Relaxed structures from a DFT study of interstitial H in amorphous In-Sn oxide (In:Sn = 5:1)

They can include metastable forms and reference structures, such as a clean host or a free molecule. Learned potentials proposed many of the starting structures, and made any amorphous part.

A periodic cell (HIn50O95Sn10, charge +1), relaxed in r2SCAN:
156
Lattice="12.6684 0 0 0 12.6684 0 0 0 12.6684" pbc="T T T"
O 3.508 6.753 0.017
Sn 10.176 11.023 0.041
O 6.668 5.594 0.062
In 7.677 7.506 0.234
In 7.781 3.842 0.342
In 3.013 11.628 0.487
O 6.675 0.004 0.628
In 1.448 5.863 0.63
O 3.645 9.557 0.63
O 9.324 9.204 0.65
O 12.134 7.705 0.828
O 12.087 4.697 0.928
In 4.618 4.979 0.993
O 6.17 8.79 1.072
O 1.087 1.74 1.313
In 7.129 10.657 1.283
In 5.312 1.345 1.426
O 9.128 6.502 1.391
O 10.555 1.226 1.575
O 5.958 3.401 1.617
In 0.631 9.487 1.608
O 11.52 10.636 1.582
In 12.442 0.102 1.67
O 2.665 4.515 1.672
O 8.991 11.51 1.744
O 1.83 7.665 1.805
In 4.011 7.957 1.932
In 10.582 3.336 1.973
O 1.519 11.457 1.962
In 11.252 6.337 2.095
O 3.973 12.625 2.147
O 8.493 2.895 2.218
In 1.159 3.427 2.558
O 4.986 6.288 2.582
In 8.758 0.675 2.703
In 10.104 9.533 2.731
O 0.438 5.541 3.232
O 8.163 8.845 3.197
O 6.668 1.288 3.264
O 6.53 11.123 3.273
O 10.185 4.997 3.375
Sn 6.943 3.347 3.511
In 8.649 6.775 3.491
In 2.424 0.1 3.559
O 11.97 2.962 3.605
O 10.665 7.692 3.705
O 0.415 9.183 3.697
O 0.259 0.156 3.798
In 1.284 7.329 3.924
O 7.268 5.312 4.01
O 1.957 2.28 4.108
O 3.313 7.921 4.1
O 10.702 10.813 4.194
O 5.178 3.738 4.348
Sn 6.968 9.662 4.543
In 5.065 5.937 4.633
In 5.738 12.582 4.585
O 9.163 0.343 4.772
In 11.747 4.792 4.781
In 0.099 10.909 4.758
O 3.896 0.639 5.039
O 6.123 7.925 4.962
O 2.24 11.074 5.087
In 12.627 1.701 5.233
In 3.59 2.789 5.211
O 8.128 3.067 5.178
In 3.67 9.311 5.559
O 5.38 10.594 5.615
O 0.09 6.693 5.673
O 8.769 7.063 5.704
O 3.353 5.056 5.838
Sn 9.916 11.32 5.91
In 8.271 4.996 6.013
In 10.81 7.591 6.032
O 8.062 10.392 6.05
O 0.317 3.786 6.222
O 11.881 12.18 6.246
O 6.731 0.472 6.406
Sn 8.737 1.541 6.366
O 10.38 5.007 6.506
O 10.749 2.194 6.588
O 10.912 9.632 6.646
O 1.494 1.082 6.733
O 6.28 5.544 6.671
In 1.513 5.553 6.908
O 4.357 7.628 6.851
In 6.477 7.651 7.036
In 2.731 11.965 6.963
O 4.089 2.609 7.217
O 2.988 9.871 7.438
O 9.386 12.554 7.42
In 6.393 11.217 7.518
In 4.594 4.741 7.717
O 7.751 2.523 7.844
Sn 11.481 3.746 7.793
H 8.81 7.89 7.767
In 5.771 1.567 8.037
In 12.475 0.377 8.069
O 4.475 12.34 8.054
O 1.811 7.244 8.185
In 2.095 2.491 8.257
O 8.181 7.442 8.35
O 10.931 7.484 8.359
O 6.179 9.312 8.381
O 2.592 4.493 8.492
O 0.018 5.285 8.494
Sn 3.525 8.256 8.533
O 0.02 2.359 8.68
In 11.079 9.665 8.767
O 1.576 12.082 8.935
O 9.127 10.241 9.083
O 5.578 3.587 9.224
O 7.282 12.244 9.204
O 4.392 6.369 9.299
Sn 0.104 7.125 9.349
O 11.386 11.819 9.345
O 10.288 4.165 9.397
Sn 9.296 12.247 9.445
O 0.237 9.139 9.549
In 9.588 6.198 9.57
In 8.306 3.13 9.763
O 9.645 1.517 9.905
O 7.846 5.133 10.004
In 7.683 9.036 9.95
In 3.399 12.535 10.039
O 5.335 0.97 10.089
O 2.917 2.095 10.14
O 3.617 9.086 10.314
In 2.754 5.32 10.415
In 6.005 5.801 10.633
O 11.401 6.339 10.843
In 0.293 11.197 10.833
Sn 4.902 2.696 10.944
O 1.387 6.844 10.939
O 8.956 7.636 11.06
O 6.314 7.818 11.068
O 11.049 9.931 11.244
In 6.623 12.405 11.242
In 11.791 4.319 11.442
O 12.261 2.343 11.473
O 6.976 2.64 11.475
O 4.441 4.571 11.513
O 9.069 12.283 11.549
O 7.091 10.358 11.6
O 4.514 11.521 11.554
O 1.883 12.597 11.626
O 1.411 4.318 11.694
In 2.38 8.414 11.845
In 5.176 9.455 11.781
In 10.469 1.418 11.885
In 1.661 2.102 11.985
In 10.738 8.044 12.047
O 1.177 9.978 12.282
O 11.72 12.365 12.296
O 9.808 3.458 12.463
O 3.993 1.977 12.588

A periodic cell (HIn50O95Sn10, charge +1), relaxed in HSE06:
156
Lattice="12.6684 0 0 0 12.6684 0 0 0 12.6684" pbc="T T T"
O 6.688 5.57 0.085
O 3.532 6.738 0.081
Sn 10.161 11.12 0.085
In 7.789 3.812 0.342
In 7.644 7.505 0.261
In 3.022 11.632 0.471
In 1.554 5.764 0.607
O 3.615 9.534 0.638
O 6.573 12.592 0.56
O 9.19 9.363 0.653
O 12.145 4.858 0.861
In 4.677 4.982 1.007
O 6.178 8.81 1.064
O 11.687 8.103 1.16
O 1.066 1.81 1.288
In 7.2 10.645 1.267
In 5.328 1.321 1.403
O 9.124 6.586 1.429
O 10.601 1.283 1.598
O 5.978 3.374 1.623
In 0.593 9.58 1.574
O 11.502 10.795 1.619
In 12.457 0.168 1.672
O 2.733 4.46 1.69
O 1.66 7.646 1.666
O 8.965 11.657 1.708
O 1.52 11.501 1.939
In 10.613 3.356 1.965
In 3.914 7.939 1.95
In 11.274 6.348 2.11
O 3.942 12.652 2.105
O 8.518 2.9 2.221
In 1.225 3.421 2.599
O 4.921 6.295 2.624
In 10.235 9.414 2.686
In 8.834 0.72 2.755
O 6.71 1.263 3.243
O 0.458 5.55 3.24
O 8.259 8.84 3.243
O 10.225 4.974 3.33
O 6.531 11.078 3.254
Sn 6.976 3.308 3.507
In 8.668 6.773 3.521
In 2.456 0.075 3.573
O 12.024 2.993 3.599
O 0.384 9.237 3.645
O 0.287 0.193 3.811
O 10.691 7.609 3.826
In 1.2 7.383 3.893
O 7.302 5.278 3.991
O 3.188 8.056 4.018
O 1.992 2.284 4.141
O 10.685 10.73 4.203
O 5.228 3.706 4.354
Sn 6.994 9.641 4.52
In 5.14 5.87 4.639
In 5.792 12.553 4.569
In 0.086 10.948 4.72
O 9.195 0.33 4.797
In 11.771 4.812 4.771
O 6.129 7.916 4.941
O 3.966 0.65 4.954
O 2.229 11.095 5.106
In 0.023 1.749 5.232
In 3.651 2.755 5.207
O 8.15 3.035 5.183
In 3.688 9.307 5.55
O 5.39 10.57 5.595
O 0.118 6.697 5.687
O 8.739 7.016 5.742
O 3.399 5.047 5.846
Sn 9.913 11.272 5.909
In 8.283 4.96 6.003
O 8.045 10.397 6.035
In 10.79 7.551 6.068
O 0.323 3.803 6.225
O 11.872 12.093 6.268
O 6.735 0.447 6.404
Sn 8.767 1.514 6.384
O 10.401 4.986 6.473
O 10.772 2.181 6.601
O 1.489 1.058 6.733
O 6.292 5.524 6.656
O 10.825 9.575 6.686
O 4.373 7.638 6.836
In 1.531 5.552 6.907
In 6.498 7.634 7.009
In 2.68 11.903 7.013
O 4.096 2.576 7.21
O 2.972 9.822 7.428
O 9.401 12.524 7.424
In 6.385 11.196 7.496
In 4.607 4.707 7.705
O 7.752 2.489 7.834
Sn 11.493 3.75 7.79
H 8.81 7.886 7.81
In 12.445 0.365 8.047
In 5.768 1.527 8.027
O 4.447 12.316 8.044
In 2.095 2.465 8.244
O 1.822 7.211 8.221
O 6.197 9.292 8.344
O 8.172 7.433 8.374
O 10.924 7.449 8.381
O 2.595 4.461 8.464
O 0.028 5.278 8.518
Sn 3.534 8.223 8.523
O 0.021 2.343 8.648
In 11.061 9.655 8.768
O 1.558 12.082 8.934
O 5.58 3.553 9.203
O 9.135 10.227 9.15
O 7.277 12.232 9.176
O 4.411 6.328 9.268
O 11.382 11.815 9.346
O 10.287 4.19 9.377
Sn 0.099 7.115 9.369
Sn 9.285 12.239 9.454
In 9.583 6.207 9.608
O 0.182 9.108 9.572
In 8.296 3.132 9.732
O 9.632 1.524 9.889
In 7.651 9.022 9.945
O 7.846 5.126 10.005
In 3.373 12.545 10.035
O 5.326 0.962 10.077
O 2.915 2.081 10.123
O 3.627 8.979 10.328
In 2.769 5.306 10.363
In 6.014 5.792 10.639
Sn 4.917 2.694 10.931
O 11.401 6.401 10.902
In 0.249 11.226 10.865
O 1.403 6.814 10.951
O 8.93 7.634 11.091
O 6.302 7.789 11.082
In 6.57 12.35 11.196
O 11.052 9.992 11.326
In 11.824 4.376 11.439
O 12.261 2.411 11.455
O 6.985 2.671 11.453
O 4.456 4.575 11.498
O 7.033 10.335 11.526
O 4.446 11.47 11.506
O 9.06 12.312 11.532
O 1.864 12.609 11.63
O 1.468 4.296 11.664
In 10.481 1.468 11.844
In 5.16 9.424 11.805
In 2.365 8.391 11.867
In 1.66 2.104 11.964
In 10.657 8.125 12.08
O 1.16 9.966 12.254
O 11.711 12.442 12.285
O 9.836 3.485 12.503
O 4.024 1.975 12.561

A periodic cell (HIn50O95Sn10, charge +1), relaxed in r2SCAN:
156
Lattice="12.6684 0 0 0 12.6684 0 0 0 12.6684" pbc="T T T"
O 3.494 6.733 0.073
Sn 10.152 11.066 0.074
In 7.848 3.887 0.166
O 6.636 5.609 0.228
In 7.572 7.503 0.331
In 3.045 11.682 0.512
O 3.562 9.565 0.643
O 6.594 12.593 0.616
In 1.593 5.763 0.709
O 9.143 9.321 0.695
O 12.222 4.812 0.954
In 4.707 4.989 1.03
O 11.673 8.088 1.225
O 6.104 8.827 1.181
In 7.203 10.638 1.234
O 1.098 1.744 1.315
In 5.332 1.342 1.406
O 9.187 6.577 1.375
O 10.6 1.225 1.583
O 5.977 3.355 1.589
In 0.618 9.55 1.589
O 11.506 10.75 1.61
In 12.446 0.115 1.665
O 1.686 7.646 1.738
O 8.988 11.605 1.725
O 2.776 4.43 1.764
In 10.599 3.3 1.977
In 3.956 7.971 1.961
O 1.534 11.477 1.968
O 8.503 2.88 2.158
In 11.316 6.316 2.159
O 3.996 12.639 2.198
In 1.232 3.381 2.608
In 8.785 0.702 2.701
O 4.926 6.305 2.651
In 10.252 9.364 2.718
O 6.705 1.25 3.257
O 10.206 4.936 3.314
O 0.49 5.548 3.272
O 8.252 8.746 3.267
O 6.6 11.076 3.264
Sn 6.964 3.312 3.448
In 8.683 6.681 3.475
In 2.451 0.097 3.61
O 12.026 2.971 3.598
O 0.307 9.175 3.645
O 0.264 0.181 3.809
O 10.62 7.534 3.939
O 7.294 5.276 4.005
In 1.22 7.375 3.973
O 3.203 8.025 4.047
O 1.985 2.252 4.182
O 10.734 10.716 4.196
O 5.193 3.67 4.301
Sn 6.915 9.549 4.451
In 5.743 12.534 4.533
In 5.075 5.825 4.657
In 0.15 10.917 4.688
O 9.185 0.278 4.775
In 11.79 4.806 4.753
O 5.942 7.934 4.996
O 3.944 0.631 5.08
O 8.139 3.014 5.14
O 2.24 11.077 5.083
In 12.664 1.719 5.254
In 3.639 2.765 5.27
In 3.862 9.135 5.615
O 5.45 10.569 5.606
O 0.109 6.69 5.738
O 3.333 4.984 5.859
Sn 10.045 11.351 5.896
In 8.243 4.92 6.03
O 8.527 7.082 5.959
O 8.145 10.222 6.011
O 0.299 3.772 6.242
In 10.679 7.446 6.203
Sn 8.709 1.486 6.346
O 10.392 5.101 6.347
O 11.944 12.106 6.27
O 6.747 0.346 6.379
O 10.704 2.2 6.509
H 8.582 9.467 6.452
O 6.213 5.39 6.574
O 10.68 9.555 6.733
O 1.492 1.053 6.785
In 1.494 5.541 6.948
O 4.396 7.471 6.946
In 2.669 11.859 6.985
In 6.597 7.466 7.102
O 4.124 2.61 7.302
O 3.06 9.776 7.414
O 9.389 12.509 7.411
In 6.275 11.175 7.574
Sn 11.406 3.743 7.731
O 7.654 2.461 7.786
In 4.582 4.739 7.769
In 5.749 1.452 7.979
In 12.453 0.335 8.109
O 4.421 12.269 8.053
In 2.026 2.503 8.276
O 1.759 7.201 8.26
O 6.254 9.249 8.295
O 2.571 4.485 8.533
O 12.608 5.229 8.544
O 10.797 7.403 8.455
O 12.595 2.341 8.643
Sn 3.504 8.167 8.576
In 10.934 9.578 8.848
O 7.526 6.841 8.891
O 9.904 4.197 8.966
O 1.534 11.999 8.951
O 8.995 10.194 9.129
O 7.234 12.299 9.17
O 5.741 3.766 9.329
O 11.328 11.758 9.342
O 4.357 6.348 9.375
Sn 0.021 7.067 9.412
O 0.13 9.08 9.549
Sn 9.246 12.208 9.452
In 8.19 3.042 9.714
In 9.411 6.13 9.664
O 9.632 1.505 9.86
O 5.273 1.003 10.014
In 7.572 8.892 9.969
In 3.348 12.545 10.049
O 2.885 2.086 10.126
O 3.577 9.065 10.33
In 2.798 5.321 10.477
In 6.154 5.806 10.534
O 8.051 4.834 10.781
In 0.24 11.142 10.829
O 11.312 6.283 10.929
Sn 4.932 2.706 10.957
O 1.324 6.785 10.996
O 8.871 7.616 11.137
O 6.205 7.79 11.234
In 6.592 12.448 11.231
O 10.973 9.888 11.305
O 12.304 2.368 11.423
O 6.957 2.407 11.531
O 7.015 10.36 11.538
O 4.474 11.543 11.543
O 9.04 12.298 11.538
In 11.91 4.35 11.569
O 4.504 4.567 11.556
O 1.848 12.562 11.642
In 10.499 1.434 11.826
O 1.505 4.271 11.756
In 5.121 9.485 11.829
In 2.345 8.371 11.864
In 1.697 2.069 11.992
In 10.589 8.021 12.16
O 1.079 9.896 12.249
O 11.709 12.379 12.249
O 3.983 1.892 12.547
O 9.952 3.449 12.524

A periodic cell (HIn50O95Sn10, charge +1), relaxed in HSE06:
156
Lattice="12.6684 0 0 0 12.6684 0 0 0 12.6684" pbc="T T T"
O 3.479 6.724 0.103
Sn 10.136 11.105 0.108
In 7.857 3.87 0.163
O 6.663 5.582 0.276
In 7.563 7.488 0.323
In 3.012 11.647 0.485
O 3.579 9.546 0.635
O 6.51 12.543 0.563
O 9.137 9.367 0.713
In 1.61 5.76 0.75
O 12.238 4.85 0.952
In 4.724 4.985 1.045
O 11.653 8.118 1.228
O 6.127 8.825 1.161
In 7.191 10.643 1.232
O 1.071 1.771 1.288
In 5.317 1.323 1.383
O 9.204 6.622 1.362
O 5.952 3.323 1.613
In 0.588 9.574 1.584
O 11.484 10.782 1.635
In 12.448 0.141 1.687
O 10.619 1.244 1.673
O 1.667 7.676 1.716
O 8.942 11.666 1.705
O 2.788 4.426 1.782
In 10.608 3.31 1.986
In 3.92 7.967 1.972
O 1.513 11.487 1.965
In 11.338 6.342 2.149
O 3.94 12.655 2.129
O 8.506 2.901 2.163
In 1.264 3.361 2.604
In 8.827 0.72 2.748
O 4.883 6.307 2.674
In 10.249 9.368 2.734
O 6.737 1.231 3.243
O 10.236 4.952 3.283
O 0.495 5.613 3.257
O 8.26 8.729 3.288
O 6.575 11.039 3.265
Sn 6.971 3.29 3.446
In 8.703 6.67 3.439
In 2.476 0.088 3.614
O 12.072 3.016 3.595
O 0.293 9.211 3.64
O 0.28 0.22 3.822
O 10.615 7.531 3.943
O 7.325 5.266 3.985
In 1.204 7.426 3.985
O 3.169 8.102 4.04
O 2.017 2.264 4.186
O 10.723 10.723 4.209
O 5.225 3.674 4.315
Sn 6.924 9.531 4.456
In 5.798 12.522 4.541
In 11.817 4.844 4.73
In 5.116 5.801 4.66
In 0.142 10.956 4.672
O 9.18 0.277 4.81
O 4.011 0.665 4.99
O 5.936 7.932 5.006
O 2.211 11.142 5.102
In 0.054 1.768 5.249
O 8.116 3.004 5.167
In 3.675 2.759 5.263
In 3.928 9.082 5.639
O 5.469 10.551 5.612
O 0.119 6.695 5.735
O 3.352 4.988 5.872
Sn 10.045 11.347 5.912
In 8.255 4.926 6
O 8.524 7.071 5.983
O 8.165 10.212 5.98
O 0.288 3.788 6.228
In 10.666 7.43 6.208
O 10.402 5.104 6.3
O 11.94 12.057 6.298
O 6.748 0.321 6.393
Sn 8.715 1.484 6.373
H 8.605 9.461 6.414
O 10.689 2.209 6.505
O 6.226 5.384 6.573
O 10.643 9.534 6.736
O 1.494 1.061 6.783
In 1.49 5.53 6.945
O 4.43 7.466 6.989
In 2.635 11.809 7.022
In 6.62 7.447 7.121
O 4.132 2.609 7.292
O 3.066 9.733 7.401
O 9.393 12.499 7.429
In 6.262 11.165 7.578
Sn 11.39 3.748 7.706
O 7.63 2.403 7.815
In 4.576 4.734 7.762
In 5.726 1.427 7.961
O 4.407 12.254 8.041
In 12.452 0.328 8.101
O 1.728 7.197 8.234
In 2.01 2.501 8.272
O 6.334 9.247 8.269
O 2.559 4.473 8.53
O 12.588 5.223 8.527
O 10.794 7.39 8.453
O 12.576 2.336 8.6
Sn 3.466 8.128 8.581
In 10.945 9.574 8.823
O 9.851 4.215 8.886
O 7.527 6.829 8.912
O 1.542 12.006 8.93
O 9.039 10.185 9.194
O 7.234 12.255 9.181
O 5.729 3.793 9.335
O 4.334 6.322 9.372
Sn 0.006 7.047 9.409
O 11.343 11.764 9.358
Sn 9.244 12.197 9.472
O 0.091 9.048 9.578
In 8.186 3.044 9.705
In 9.412 6.125 9.673
O 9.614 1.502 9.866
O 5.269 1.014 9.998
In 7.58 8.882 9.971
In 3.325 12.565 10.046
O 2.869 2.08 10.11
O 3.575 8.994 10.337
In 2.803 5.298 10.485
In 6.156 5.79 10.512
O 8.058 4.828 10.782
O 11.314 6.28 10.93
In 0.194 11.152 10.88
Sn 4.953 2.715 10.954
O 1.342 6.779 10.959
O 8.88 7.62 11.145
O 6.212 7.755 11.234
In 6.532 12.389 11.196
O 12.31 2.405 11.392
O 11.003 9.928 11.376
O 6.952 2.436 11.525
O 6.982 10.33 11.506
O 4.424 11.504 11.493
O 9.049 12.298 11.538
In 11.943 4.376 11.595
O 4.52 4.571 11.566
O 1.823 12.569 11.632
In 10.518 1.458 11.791
O 1.522 4.28 11.78
In 5.114 9.447 11.822
In 2.329 8.352 11.877
In 1.696 2.073 11.98
In 10.568 8.06 12.173
O 1.116 9.92 12.258
O 11.689 12.424 12.287
O 3.99 1.901 12.514
O 9.964 3.428 12.543

A periodic cell (HIn50O95Sn10, charge +1), relaxed in r2SCAN:
156
Lattice="12.6684 0 0 0 12.6684 0 0 0 12.6684" pbc="T T T"
O 3.458 6.812 0.027
Sn 10.11 11.142 0.082
In 7.835 3.927 0.212
O 6.62 5.642 0.217
In 7.574 7.537 0.377
In 3.043 11.755 0.51
O 3.54 9.637 0.609
O 6.537 12.629 0.604
In 1.589 5.851 0.718
O 9.13 9.372 0.702
O 12.254 4.903 0.965
In 4.695 5.028 1.039
O 11.686 8.13 1.205
O 6.071 8.857 1.16
In 7.153 10.678 1.24
O 1.059 1.8 1.307
In 5.31 1.397 1.407
O 9.14 6.635 1.487
O 10.564 1.269 1.624
O 5.945 3.401 1.636
In 0.603 9.624 1.6
O 11.474 10.807 1.617
In 12.415 0.171 1.684
O 8.931 11.667 1.711
O 2.764 4.493 1.756
O 1.709 7.736 1.781
In 3.957 8.037 1.89
In 10.548 3.334 2.046
O 1.523 11.551 1.953
In 11.265 6.367 2.14
O 3.98 0.025 2.22
O 8.451 2.927 2.243
In 1.232 3.427 2.598
O 4.861 6.374 2.637
In 8.745 0.745 2.728
In 10.22 9.417 2.716
O 6.528 11.07 3.248
O 6.641 1.293 3.299
O 10.227 4.992 3.345
O 0.514 5.602 3.268
O 8.274 8.79 3.313
Sn 6.889 3.337 3.53
In 2.411 0.132 3.621
O 12.033 3.009 3.605
In 8.747 6.747 3.667
O 0.364 9.285 3.669
O 0.247 0.201 3.83
O 7.226 5.36 3.851
In 1.181 7.445 3.974
O 10.705 7.61 3.955
O 3.237 7.936 4.14
O 1.975 2.296 4.178
O 10.654 10.759 4.214
O 5.138 3.856 4.345
Sn 6.946 9.609 4.515
In 5.671 12.517 4.508
In 11.866 4.854 4.736
In 4.631 6.16 4.69
O 9.15 0.336 4.769
H 6.891 5.454 4.766
In 0.042 10.963 4.777
O 6.104 7.876 4.956
O 3.898 0.66 5.096
O 2.199 11.087 5.128
O 8.105 3.175 5.23
In 12.614 1.74 5.261
In 3.641 2.807 5.255
In 3.667 9.317 5.602
O 5.354 10.565 5.584
O 0.182 6.777 5.774
O 3.263 5.039 5.899
Sn 9.869 11.279 5.928
O 8.607 6.921 5.954
O 8.021 10.356 6.045
In 10.721 7.51 6.219
O 6.701 0.367 6.327
Sn 8.656 1.522 6.318
O 0.344 3.797 6.274
O 10.578 5.197 6.322
O 11.819 12.193 6.264
O 10.656 2.281 6.483
In 8.421 4.826 6.595
O 6.288 5.412 6.561
O 10.834 9.607 6.724
O 1.445 1.086 6.801
O 4.364 7.552 6.813
In 1.477 5.594 7.008
In 6.64 7.507 7.034
In 2.626 11.909 7.034
O 4.12 2.651 7.298
O 9.344 12.572 7.417
O 2.931 9.798 7.463
In 6.443 11.123 7.477
Sn 11.391 3.799 7.691
In 4.63 4.75 7.747
O 7.557 2.449 7.778
In 5.682 1.369 7.935
In 12.386 0.377 8.093
O 4.395 12.254 8.072
In 1.97 2.563 8.269
O 6.154 9.233 8.309
O 1.787 7.192 8.381
O 9.519 4.345 8.496
O 2.588 4.518 8.547
O 10.782 7.447 8.478
Sn 3.568 8.203 8.533
O 12.52 2.389 8.646
O 12.551 5.233 8.637
In 10.909 9.64 8.845
O 7.541 6.883 8.86
O 1.467 12.056 8.976
O 8.966 10.255 9.124
O 7.192 12.32 9.15
O 4.39 6.393 9.316
O 5.782 3.87 9.375
Sn 12.659 7.114 9.446
O 11.277 11.831 9.362
Sn 9.207 12.29 9.452
O 0.088 9.117 9.589
In 8.037 3.078 9.709
In 9.394 6.185 9.685
O 9.568 1.625 9.872
O 5.262 1.075 10.009
In 7.551 8.927 9.952
In 3.323 12.59 10.038
O 2.858 2.12 10.107
O 3.58 9.078 10.31
In 2.786 5.425 10.464
In 6.165 5.841 10.544
O 8.111 4.862 10.799
In 0.203 11.233 10.843
O 11.256 6.297 10.931
Sn 4.888 2.765 10.96
O 1.249 6.823 11.068
O 8.856 7.671 11.157
O 6.21 7.817 11.235
In 6.543 12.47 11.216
O 10.938 9.978 11.309
O 12.273 2.431 11.415
O 6.995 10.398 11.533
O 4.449 11.586 11.521
O 9.004 12.378 11.531
O 6.899 2.484 11.575
In 11.967 4.419 11.61
O 4.47 4.628 11.555
O 1.83 12.621 11.645
O 1.521 4.317 11.747
In 10.46 1.518 11.838
In 2.297 8.458 11.816
In 5.104 9.514 11.797
In 1.677 2.121 11.986
In 10.581 8.11 12.151
O 1.036 9.965 12.252
O 11.666 12.46 12.265
O 3.948 1.938 12.55
O 9.938 3.504 12.604

A periodic cell (HIn50O95Sn10, charge +1), relaxed in HSE06:
156
Lattice="12.6684 0 0 0 12.6684 0 0 0 12.6684" pbc="T T T"
O 3.422 6.817 0.028
Sn 10.103 11.191 0.111
In 7.854 3.91 0.213
O 6.65 5.612 0.261
In 7.572 7.517 0.372
In 3.017 11.718 0.492
O 3.547 9.616 0.585
O 6.468 12.576 0.557
O 9.135 9.421 0.703
In 1.613 5.856 0.761
O 12.28 4.978 0.937
In 4.725 5.004 1.065
O 6.087 8.846 1.136
O 11.682 8.16 1.183
In 7.145 10.675 1.229
O 1.045 1.839 1.312
In 5.311 1.369 1.397
O 9.158 6.68 1.482
In 0.588 9.641 1.587
O 11.47 10.838 1.622
In 12.433 0.196 1.703
O 10.598 1.267 1.742
O 5.936 3.36 1.666
O 8.892 11.712 1.704
O 2.787 4.49 1.765
O 1.709 7.764 1.787
In 3.938 8.03 1.867
O 1.507 11.555 1.959
O 3.936 0.028 2.148
In 10.552 3.325 2.072
In 11.273 6.397 2.111
O 8.461 2.925 2.27
In 1.266 3.435 2.613
O 4.824 6.384 2.643
In 10.217 9.43 2.71
In 8.789 0.75 2.783
O 0.541 5.639 3.247
O 6.476 11.012 3.235
O 6.677 1.263 3.304
O 10.266 5.009 3.307
O 8.284 8.78 3.304
Sn 6.901 3.308 3.541
In 2.458 0.139 3.623
O 12.073 3.048 3.612
In 8.77 6.75 3.645
O 0.396 9.314 3.664
O 7.304 5.321 3.837
O 0.305 0.24 3.859
O 10.711 7.62 3.936
In 1.187 7.475 3.979
O 2.013 2.336 4.203
O 3.234 7.977 4.182
O 10.69 10.772 4.193
O 5.182 3.902 4.354
Sn 6.937 9.564 4.489
In 5.73 12.481 4.527
In 11.887 4.897 4.709
H 6.877 5.478 4.694
In 4.603 6.214 4.701
In 0.072 10.997 4.744
O 9.146 0.328 4.816
O 3.993 0.732 4.959
O 6.133 7.829 4.954
In 3.708 2.825 5.236
O 2.22 11.133 5.171
In 0.052 1.807 5.252
O 8.088 3.137 5.273
In 3.684 9.369 5.638
O 5.413 10.533 5.61
O 0.169 6.756 5.748
O 3.28 5.075 5.911
O 8.62 6.912 5.941
O 8.092 10.33 5.945
Sn 9.92 11.274 5.91
In 10.709 7.496 6.211
O 0.324 3.802 6.255
O 10.569 5.162 6.28
O 11.833 12.113 6.301
O 6.69 0.301 6.363
Sn 8.661 1.503 6.372
O 10.653 2.221 6.55
In 8.416 4.837 6.552
O 6.296 5.412 6.599
O 10.806 9.574 6.713
O 1.407 1.083 6.834
O 4.394 7.619 6.837
In 1.461 5.566 6.993
In 6.647 7.489 7.049
In 2.449 11.832 7.155
O 4.133 2.664 7.278
In 6.719 11.071 7.434
O 9.297 12.502 7.425
O 2.869 9.766 7.481
Sn 11.367 3.801 7.667
O 7.51 2.346 7.821
In 4.629 4.733 7.75
In 5.614 1.291 7.93
In 12.291 0.429 8.09
O 4.161 12.382 8.129
In 1.968 2.548 8.284
O 1.721 7.197 8.3
O 6.301 9.244 8.261
O 9.486 4.343 8.452
O 2.567 4.505 8.542
O 10.758 7.429 8.46
Sn 3.485 8.15 8.524
O 12.509 2.418 8.637
O 12.519 5.232 8.595
In 10.906 9.64 8.81
O 7.537 6.863 8.883
O 1.333 12.065 9.043
O 8.977 10.239 9.147
O 7.185 12.268 9.161
O 4.352 6.37 9.296
O 5.777 3.894 9.393
Sn 12.63 7.093 9.418
O 11.235 11.845 9.363
Sn 9.194 12.274 9.486
O 0.029 9.078 9.605
In 8.015 3.073 9.695
In 9.39 6.171 9.683
O 9.548 1.617 9.867
O 5.281 1.089 10.024
In 7.561 8.899 9.961
O 2.855 2.143 10.119
In 3.272 12.637 10.067
O 3.576 9.005 10.296
In 2.799 5.395 10.476
In 6.172 5.825 10.522
O 8.126 4.849 10.793
O 11.257 6.296 10.912
In 0.166 11.27 10.861
Sn 4.92 2.776 10.975
O 1.27 6.816 10.987
O 8.869 7.668 11.168
O 6.213 7.777 11.235
In 6.466 12.399 11.185
O 12.285 2.478 11.411
O 10.956 10.038 11.351
O 6.96 10.359 11.503
O 4.393 11.543 11.478
O 9.001 12.382 11.539
O 6.907 2.521 11.582
In 12.012 4.457 11.614
O 4.493 4.64 11.571
O 1.818 12.658 11.676
In 10.479 1.551 11.789
O 1.544 4.331 11.774
In 2.265 8.447 11.795
In 5.089 9.471 11.776
In 1.689 2.146 12.008
In 10.574 8.168 12.14
O 1.062 9.997 12.241
O 11.648 12.517 12.29
O 3.968 1.966 12.543
O 9.945 3.47 12.645
